{"formula": "a single Bi adatom on monolayer MoS2", "xc": "rev-vdW-DF2", "remark": "the same calculation in r2SCAN+rVV10 missed its lab check on metal adatoms", "ΔE_ads from the free atom (negative = exothermic) [eV]": -0.416}